Computed values

Calculations on a metal with a share of the trapped electrons at an O vacancy holding one H (charge -1; with two electrons trapped on metals) in amorphous InGaZnO4 of low density (5.53 g/cm³) with LAK on r2SCAN geometries (remark: such values missed their lab check; a learned potential made the glass; some sites may ionize in a larger cell; some sites include a lasting rearrangement of the glass; most sites are probably less stable than at charge +1) yield a mean absolute ⁷¹Ga NQCC (C_Q) across 5 sites where that atom is Ga of 24.1 MHz, a minimum absolute ⁷¹Ga quadrupolar coupling constant C_Q among 5 sites where that atom is Ga of 17.6 MHz, a highest gallium-71 quadrupolar coupling magnitude C_Q across 5 sites where the atom is gallium of 30.8 MHz and a 1σ dispersion of the absolute quadrupole coupling constant C_Q of gallium-71 over 5 sites occupied by gallium of 5.1 MHz. Calculations on the nearest metal to an H on metal at an O vacancy holding one H (charge -1; with two electrons trapped on metals) in amorphous InGaZnO_x (In/Ga/Zn molar ratio 1/2/1) with LAK on r2SCAN geometries (remark: such values missed their lab check; a learned potential made the glass; some sites may ionize in a larger cell; some sites aren't minima in HSE06; some sites include a lasting rearrangement of the glass; most sites are probably less stable than at charge +1) yield a mean absolute ⁷¹Ga NQCC (C_Q) across 15 sites where that atom is Ga of 19.6 MHz, a minimum absolute ⁷¹Ga quadrupolar coupling constant C_Q among 15 sites where that atom is Ga of 7.9 MHz, a highest gallium-71 quadrupolar coupling magnitude C_Q across 15 sites where the atom is gallium of 34.2 MHz, a 1σ dispersion of the absolute quadrupole coupling constant C_Q of gallium-71 over 15 sites occupied by gallium of 7.5 MHz, a site-averaged size of the nuclear quadrupole coupling constant C_Q of ⁷¹Ga over 9 sites with 3 O and 1 H neighbors of 21.3 MHz and a site-averaged size of the nuclear quadrupole coupling constant C_Q of ⁷¹Ga over 6 sites with 4 O and 1 H neighbors of 17.0 MHz.